Computed values

Formula; Space group; Functional; Result
intermetallic YScInAl; P4mm; DFT (r2SCAN); "principal component of the electric field gradient at the yttrium site -1.09 ×10²¹ V/m²; asymmetry parameter of the electric field gradient at Y 0.00; principal component of the electric field gradient at the scandium site 0.39 ×10²¹ V/m²; asymmetry parameter of the electric field gradient at Sc 0.00; modulus of the scandium nuclear quadrupole coupling e²Qq/h 2.05 MHz; highest zero-field quadrupole resonance frequency of the Sc nuclei 0.440 MHz"
C18H8Cl2CuI2N2O2; P21/c; r²SCAN+rVV10; "mean net atomic charge of N from Bader analysis -1.33 e; mean net atomic charge of H from Bader analysis 0.09 e; mean net atomic charge of Cu from Bader analysis 1.13 e; mean net atomic charge of C from Bader analysis 0.19 e; mean net atomic charge of O from Bader analysis -1.19 e; mean net atomic charge of I from Bader analysis 0.14 e"
sodium lanthanum neptunium telluride (Na3LaNp2Te6); C2/m; r²SCAN+rVV10; "energy separation between the spin-up and spin-down valence band maxima 0.95 eV; width of the fully spin-polarized energy window above the CBM 0.33 eV"
intermetallic Hf3Pd2Zn3; P-62m; DFT (r2SCAN); calculated band-gap energy (incl. SOC) 0.00 eV